First-principles data

| Formula | Space group | System | Method | D(E) averaged from about 0.2 eV below to about 0.2 eV above EF [states/eV per atom] |
|---|---|---|---|---|
| TiVC | I-4m2 | (100) surface, 6.2 Å film | HSE06 | 0.383 |